## the reaction cyclo[C(CH2CH3)CHCH(O)CHCHCH]* → PhEt* + O* on Mo(111), PhEt: ethylbenzene
harmonic transition-state theory on r2SCAN+rVV10//rev-vdW-DF2 results
remark: the same calculation in rev-vdW-DF2 missed its lab check on barriers
decadic logarithm of the forward rate coefficient in s⁻¹ at 200 °C: 9.7
decadic logarithm of the forward rate coefficient in s⁻¹ at 300 °C: 10.3
decadic logarithm of the forward rate coefficient in s⁻¹ at 400 °C: 10.8
common logarithm of the rate constant of the back reaction in s⁻¹ per site, at 300 °C and unit coverages: -0.6

## C6H6* → cyclo[CCHCHCHCHCH]* + H* on the Rh(111) surface
optB88-vdW//rev-vdW-DF2 results
remark: not checked against measurements
reaction energy for separately adsorbed reactants and products: 0.72 eV

## near-interface Si dangling bond with three N back-bonds at Si3N4 on both polar faces of GaN, 5.1 Å into the amorphous Si3N4 from interface 2, the N face, (000-1), of GaN against Si3N4, total charge 0, reaction: Si• + H2 → Si-H + H
HISS results
remark: one path at one site in one model; not checked against measurements
E_a (forward): 0.44 eV
reverse barrier: 0.20 eV
energy of reaction (final minus initial state): 0.24 eV

## gas-phase dissociative electron attachment e⁻ + InMe(NHMe) → In(NHMe) + CH3⁻
PBE0-D3(BJ)//ωB97X-D3(BJ) results
remark: not checked against measurements
thermochemical threshold at 0 K: 0.91 eV